Computed values

Crystal; Space group; System; Functional; Remark; Result
Y2ScInN4; R3m; neutral Sc-on-In antisite, under -3.6% of biaxial strain in the (0001) plane, 32-atom cell; DFT (PBE); -; "mean outward shift of the defect site's first shell of neighbours -0.047 Å; largest shift of a host atom 0.055 Å"
LaB₆; No. 221; substitutional N on the B site (NB), 1 out of 24; DFT (PBEsol); -; density of states within about 0.4 eV of the Fermi level 0.161 states/eV per atom
Al4P3As; R3m; -; PBE+D3(BJ); doubtful: it includes the strain energy of another functional's geometry; energy of formation -0.53 eV per atom
Si₃C₂Ge; No. 44; (100) slab, 9.4-Å-thick slab; DFT (LDA); -; ionization potential 5.40 eV
CuZrSi₂; No. 129; substitutional In on the Si site (InSi) (8-fold site), 1 out of 16; DFT (PBEsol); -; density of states within about 0.4 eV of the Fermi level 0.369 states/eV per atom
CuAgTi₄; No. 123; (110) slab, 4.1-Å-thick slab; optB88-vdW; doubtful: it includes the strain energy of another functional's geometry; surface energy 1.94 J/m²
HfO₂; No. 137; (100) slab, 21.6-Å-thick slab; PW91; -; ionization potential 6.00 eV
BeSiAs₂; No. 160; -; rSCAN; -; theoretical band gap 0.28 eV
CoFeAs₂; No. 31; (100) slab, 8.5-Å-thick slab; DFT (PBE); doubtful; work function 4.49 eV
SiGe; No. 156; neutral H at an interstitial site (Hᵢ), supercell of 32 atoms, under germanium-rich conditions; MACE-MPA-0 (machine-learned potential); -; defect formation energy 1.06 eV
ZnCdS₂; No. 156; (112̄0) slab, 5.9-Å-thick slab; DFT (PBE); -; electron affinity 3.91 eV
LaBiO₃; No. 161; -; DFT (PBE); -; energy of formation -2.32 eV per atom
HfPtSe3Te; Pm; I substituting for Se (site 1 of 3), 8.33% I; r2SCAN+D3(BJ); -; "lattice constant a 6.211 Å; lattice constant b 3.791 Å; lattice constant c 6.289 Å; mean distance from the doped site to its 3 nearest neighbours 2.826 Å; change in volume per atom 2.176 %"
SnSe2; -; sheet, under +0.5% of biaxial strain in its plane; PBE+D3(BJ); -; ionization potential 6.12 eV
Ti₃Zr₂HfH₆; No. 6; -; DFT (r2SCAN); -; theoretical band gap 0.00 eV
SnPd; No. 62; (010) slab, 8.0-Å-thick slab; DFT (LDA); -; density of states within about 0.2 eV of the Fermi level 0.445 states/eV per atom